Computed values

* triclinic C<sub>11</sub>H<sub>16</sub>N<sub>2</sub>O<sub>3</sub> in P-1, no. 2: r2SCAN+rVV10 electrons per atom (filled shells, N 2p) 2.9, band centre from the valence band top (filled shells, N 2p) -5.36 eV
* Ca2CePuN4 in P2/m: r2SCAN site moments (Ce) 0.11 μB, site moments (Pu) 3.67 μB